First-principles data

B3LYP-D4/C-PCM predicts that the transition state in the aqueous cleavage of the Sc-O bond of Sc(OH)2(H2O)-OSc(OH)2(H2O) (a cluster model of Sc2O3) by OH⁻ (3 further explicit waters, etchant at 1 mol/L, hydrolysis; at this point: Sc-O breaks) has a Sc–O_LG distance (LG: leaving group) of 3.024 Å and an imag. freq. (abs. value) of 99 1/cm.
B3LYP-D4/C-PCM gives the second reaction intermediate (IM2) in the aqueous-phase Sc–O scission of the Sc₂O₃ model cluster Sc(OH)F(H₂O)-OSc(OH)₂(H₂O) by HCl (3 further explicit waters, etchant at 1 mol/L, its parts already together, a path on which the metal first binds the new group; at this point: with the bond whole and a new group other than water on the metal) a Sc–O_LG distance (LG: leaving group) of 2.388 Å, a Sc–Cl bond distance (new bond) of 2.486 Å and a ∠(new ligand–central atom–leaving group) of 84 °.
B3LYP-D4/C-PCM predicts that TS3 (Sc(OH)₂(H₂O)-OSc(OH)₂(H₂O) + HF, Sc–O cleavage path, Sc₂O₃ cluster model, aq.) (3 further explicit waters, etchant at 1 mol/L, a path on which the metal first binds the new group; at this point: Sc-O breaks) has a Sc–O_LG distance (LG: leaving group) of 2.833 Å and an imag. freq. (abs. value) of 133 1/cm.
ωB97X-D3(BJ) gives gaseous ScOF (name: fluorooxoscandium) a r(Sc-O) of 1.671 Å, a r(Sc-F) of 1.906 Å and an angle subtended at Sc by F and O of 124 °.
PBE0-D3(BJ) gives gaseous Sc(hfac)3 (hfac: hexafluoroacetylacetonato) a d_Sc-O (central atom-ligand bond) of 2.088 Å, an IAO partial charge of the central Sc atom of 1.50 e and a Q_Bader of the central Sc of 2.23 e.
B3LYP-D4/C-PCM gives the second transition state for Sc–O bond cleavage in Sc(OH)F(H₂O)-OSc(OH)₂(H₂O) (Sc₂O₃ cluster model) by H₃PO₄ in aqueous solution (3 further explicit waters, etchant at 1 mol/L, a path on which the metal first binds the new group; at this point: H transfer) a Sc–O_LG distance (LG: leaving group) of 2.383 Å and an imag. freq. (abs. value) of 840 1/cm.
B3LYP-D4/C-PCM gives the first transition state in the aqueous cleavage of the Sc-O bond of Sc(OH)2(H2O)-OSc(OH)2(H2O) (a cluster model of Sc2O3) by HCl (3 further explicit waters, etchant at 1 mol/L, its parts already together, a path on which the metal first binds the new group; at this point: Sc-Cl forms) a Sc–O_LG distance (LG: leaving group) of 2.081 Å, an imag. freq. (abs. value) of 45 1/cm, a d(Sc–Cl) of the forming bond of 3.773 Å and a ∠(incoming group···central atom–leaving group) of 85 °.
ωB97X-D3(BJ) predicts that gaseous ScOBr (name: bromooxoscandium) has a r(Sc-O) of 1.656 Å, a r(Sc-Br) of 2.515 Å and an angle subtended at Sc by Br and O of 131 °.
B3LYP-D4/C-PCM gives the first transition state in the aqueous cleavage of the Sc-O bond of Sc(OH)2(H2O)-OSc(OH)2(H2O) (a cluster model of Sc2O3) by H2O2 (keeping its O-O bond) (3 further explicit waters, etchant at 1 mol/L, a path on which the metal first binds the new group; at this point: Sc-O forms) a Sc–O_LG distance (LG: leaving group) of 2.096 Å, an imag. freq. (abs. value) of 103 1/cm, a d(Sc–O) of the forming bond of 3.255 Å and a ∠(incoming group···central atom–leaving group) of 76 °.